Relaxed structures from a DFT study of the aqueous half-reaction [Ce(C5H7O2)(H2O)6]³⁺ + e⁻ ⇌ [Ce(C5H7O2)(H2O)6]²⁺; ligand, in any protonation state: acetylacetonate

They can include metastable forms and fragments. Learned potentials proposed many of the starting structures.

A dissolved species with 12 outer waters (5 C, 1 Ce, 45 H and 21 O atoms, charge +2, doublet), relaxed in B3LYP-D4 in a continuum of water:
72
pbc="F F F"
Ce 0.016 0.355 0.19
C -3.478 3.488 1.013
C -2.049 3.09 0.753
O -1.867 1.913 0.267
C -1.016 3.998 1.023
C 0.354 3.768 0.759
C 1.344 4.884 0.98
O 0.825 2.667 0.332
H -3.939 2.754 1.693
H -4.045 3.452 0.068
H -3.562 4.493 1.446
H -1.296 4.976 1.412
H 1.852 5.109 0.027
H 2.118 4.545 1.687
H 0.873 5.798 1.364
O 0.729 1.267 -2.176
O 2.599 0.588 0.48
O -1.93 -1.246 1.048
O -0.187 1.096 2.696
O 1.14 -1.725 -1.009
O -1.479 -0.615 -1.839
O 0.93 -1.577 1.88
H 1.098 0.556 -2.757
H 0.682 0.932 3.108
H 1.369 -1.532 -1.953
H 3.265 -0.072 0.148
H -1.671 -2.113 0.661
H 1.419 -1.013 2.529
H -1.856 -1.454 -1.533
H 1.428 1.932 -2.082
H 2.873 1.463 0.166
H -2.252 0 -1.914
H 0.175 -1.94 2.369
H 1.975 -1.957 -0.575
H -2.819 -1.04 0.661
H -0.808 0.488 3.168
O -1.387 -4.218 -3.099
H -1.248 -3.99 -2.15
H -0.755 -4.93 -3.279
O 1.536 -0.932 -3.563
H 0.73 -1.304 -4.015
H 2.294 -1.08 -4.146
O 3.217 -3.073 1.544
H 2.304 -2.706 1.625
H 3.12 -4.03 1.43
O 4.394 -1.302 -0.186
H 4.066 -2.046 0.374
H 4.385 -1.64 -1.095
O -1.459 2.481 -3.482
H -1.403 2.239 -4.418
H -0.68 2.051 -3.061
O 4.417 -1.733 3.667
H 4.051 -2.339 2.982
H 4.353 -2.222 4.5
O -0.895 -1.76 -4.323
H -1.186 -1.227 -3.551
H -1.027 -2.684 -4.004
O -4.391 -0.651 0.001
H -4.873 -1.432 -0.313
H -4.252 -0.103 -0.795
O -3.388 1.301 -1.887
H -2.955 1.6 -1.05
H -2.867 1.765 -2.583
O -0.938 -3.407 -0.444
H -0.115 -2.892 -0.634
H -0.651 -4.171 0.079
O -1.998 -0.702 3.707
H -1.618 -1.405 4.255
H -2.029 -1.068 2.79
O 2.501 0.218 3.23
H 2.719 0.472 2.305
H 3.215 -0.407 3.5

A dissolved species with 12 outer waters (5 C, 1 Ce, 45 H and 21 O atoms, charge +2, doublet), relaxed in B3LYP-D4 in a continuum of water:
72
pbc="F F F"
Ce -0.016 0.285 0.249
C -3.927 3.104 0.71
C -2.45 2.81 0.65
O -2.104 1.681 0.162
C -1.544 3.78 1.127
C -0.142 3.716 1.015
C 0.685 4.899 1.446
O 0.496 2.713 0.548
H -4.424 2.343 1.333
H -4.355 3.022 -0.302
H -4.139 4.101 1.116
H -1.968 4.698 1.533
H 1.225 5.3 0.572
H 1.445 4.565 2.17
H 0.079 5.699 1.89
O 1.268 1.287 -1.848
O 2.501 0.519 1.078
O -1.934 -1.503 0.624
O -0.709 0.984 2.747
O 1.27 -1.683 -0.94
O -1.294 -0.205 -1.92
O 0.619 -1.51 2.056
H 1.613 0.601 -2.469
H -1.154 1.847 2.763
H 1.492 -1.476 -1.879
H 3.032 -0.292 0.904
H -2.777 -1.157 0.239
H 1.198 -2.305 2.032
H -1.372 -1.044 -2.425
H 2.03 1.837 -1.572
H 2.951 1.257 0.612
H -1.289 0.538 -2.561
H -0.116 -1.729 2.657
H 0.633 -2.443 -0.946
H -2.09 -1.58 1.592
H 0.172 1.134 3.186
O -4.076 -0.135 -0.371
H -4.156 -0.263 -1.328
H -3.43 0.608 -0.267
O -0.914 2.2 -3.237
H -0.041 2.056 -2.801
H -0.718 2.247 -4.185
O 0.558 -5.441 0.765
H 0.021 -5.849 1.462
H 1.217 -4.883 1.243
O -1.5 -2.671 -3.168
H -2.399 -2.973 -3.365
H -1.214 -3.169 -2.363
O -0.683 -3.543 -0.747
H -1.195 -2.941 -0.159
H -0.324 -4.275 -0.186
O 1.984 -0.813 -3.42
H 2.88 -1.005 -3.733
H 1.359 -1.126 -4.128
O 2.317 -3.706 1.993
H 2.764 -3.926 2.824
H 2.973 -3.204 1.45
O 3.582 -1.941 0.387
H 4.356 -2.052 -0.186
H 2.788 -1.941 -0.211
O 0.111 -1.68 -5.145
H -0.477 -2.136 -4.497
H 0.406 -2.371 -5.756
O 1.817 1.354 3.608
H 2.125 0.743 4.294
H 2.185 1.005 2.761
O -1.864 -1.393 3.365
H -1.61 -0.441 3.369
H -2.418 -1.548 4.144
O 3.011 2.804 -0.336
H 3.533 3.618 -0.29
H 2.126 2.999 0.067

A dissolved species with 12 outer waters (5 C, 1 Ce, 41 H and 19 O atoms, charge +2, doublet), relaxed in B3LYP-D4 in a continuum of water:
66
pbc="F F F"
Ce 0.755 -0.757 -0.419
C 4.898 -1.042 -2.745
C 4.018 -0.698 -1.571
O 2.781 -0.985 -1.684
C 4.59 -0.095 -0.431
C 3.888 0.273 0.727
C 4.633 0.91 1.871
O 2.623 0.108 0.89
H 5.947 -0.76 -2.585
H 4.836 -2.126 -2.937
H 4.515 -0.533 -3.645
H 5.661 0.097 -0.449
H 4.476 0.316 2.786
H 5.709 0.997 1.673
H 4.216 1.912 2.062
O 0.187 -2.423 1.487
O 0.387 -2.712 -2.05
O -1.816 -1.015 -0.7
O -0.539 0.633 1.404
O 0.509 1.351 -1.695
H -2.223 -1.766 -0.208
H -0.387 -2.517 -2.619
H -0.763 -2.334 1.67
H 0.302 2.101 -1.084
H 0.058 0.727 2.196
H -1.372 0.249 1.714
H 0.162 -3.506 -1.507
H -0.18 1.361 -2.417
H -2.346 -0.222 -0.433
H 0.637 -2.215 2.354
O 1.441 0.98 3.149
H 1.984 0.704 2.366
H 1.455 1.966 3.122
O 0.079 -4.683 -0.179
H 0.151 -4.01 0.533
H -0.793 -5.088 -0.056
O 1.401 3.692 2.586
H 0.914 4.293 3.17
H 0.847 3.618 1.772
O 1.393 -1.74 3.79
H 0.918 -2.023 4.587
H 1.365 -0.76 3.806
O -0.102 3.123 0.313
H -0.479 2.319 0.735
H -0.868 3.674 0.017
O -1.794 -1.482 -3.355
H -2.588 -1.901 -3.721
H -1.985 -1.324 -2.396
O -1.366 1.288 -3.623
H -1.582 0.33 -3.653
H -2.134 1.715 -3.179
O -3.202 -2.967 0.669
H -3.431 -3.753 0.148
H -2.896 -3.313 1.522
O -3.358 2.564 -2.162
H -3.536 1.968 -1.393
H -4.219 2.737 -2.572
O -5.179 -0.973 0.772
H -4.55 -1.728 0.807
H -5.595 -0.945 1.647
O -2.152 4.607 -0.738
H -2.643 3.943 -1.279
H -2.805 4.953 -0.11
O -3.48 0.999 0.051
H -3.196 1.515 0.821
H -4.179 0.374 0.378

A dissolved species with 12 outer waters (5 C, 1 Ce, 41 H and 19 O atoms, charge +2, doublet), relaxed in B3LYP-D4 in a continuum of water:
66
pbc="F F F"
Ce 0.108 0.077 0.269
C 3.497 1.134 -2.915
C 2.975 0.673 -1.582
O 1.706 0.525 -1.487
C 3.877 0.411 -0.534
C 3.54 -0.12 0.724
C 4.63 -0.443 1.709
O 2.339 -0.377 1.097
H 4.578 1.324 -2.9
H 3.278 0.361 -3.67
H 2.962 2.046 -3.223
H 4.934 0.586 -0.732
H 4.633 -1.53 1.898
H 5.622 -0.138 1.353
H 4.412 0.05 2.67
O -1.454 -1.033 1.992
O 0.385 -2.298 -0.644
O -2.075 -0.02 -1.121
O 0.179 1.567 2.355
O -0.376 2.462 -0.484
H -2.277 -0.936 -1.414
H 1.027 -2.446 -1.384
H -1.736 -1.972 1.864
H -1.041 2.825 0.148
H 0.072 1.009 3.156
H -0.618 2.148 2.296
H 0.587 -2.95 0.082
H -0.801 2.424 -1.371
H -2.009 0.572 -1.909
H -1.096 -0.944 2.906
O -3.489 0.712 1.184
H -3.195 0.559 0.26
H -2.894 0.1 1.67
O -2.025 2.993 1.622
H -2.502 3.77 1.992
H -2.679 2.259 1.518
O -3.25 5.242 2.674
H -3.68 5.085 3.529
H -3.954 5.603 2.112
O 1.976 -2.526 -2.842
H 1.847 -3.356 -3.327
H 1.467 -1.852 -3.345
O 1.814 -2.046 3.16
H 2.101 -1.419 2.444
H 2.625 -2.316 3.616
O 0.634 -3.94 1.474
H 1.012 -3.334 2.152
H -0.335 -3.929 1.615
O -2.207 -2.768 -1.285
H -1.224 -2.699 -1.18
H -2.357 -3.353 -2.042
O -3.221 3.349 -4.507
H -4.118 2.979 -4.522
H -3.338 4.257 -4.185
O 0.363 -0.356 -3.694
H -0.442 -0.751 -3.326
H 0.811 0.06 -2.917
O -1.492 1.889 -2.96
H -0.865 1.443 -3.557
H -2.109 2.41 -3.528
O -0.065 -0.444 4.26
H -0.252 -0.534 5.206
H 0.684 -1.058 4.052
O -2.172 -3.582 1.368
H -2.962 -3.997 1.747
H -2.364 -3.436 0.412
